First-principles data

compound & symmetry & case & method & displacement d$_{max}$ of the most displaced host atom [angstrom] \\
\hline
BiClO$_3$Se & P2$_1$2$_1$2$_1$ & neutral selenium self-interstitial (Se$_\text{i}$), 24-site supercell & HSE06 hybrid DFT & 1.441 \\
K$_2$Te$_2$Zn & C2/c & neutral copper at an interstitial site (Cu$_\text{i}$), 30-site supercell & r2SCAN meta-GGA & 0.471 \\